- Ca2 Cu3 Ge4 Zn1 (No. 115): BEEF-vdW density of states within about 0.4 eV of the Fermi energy 0.327 states/eV per atom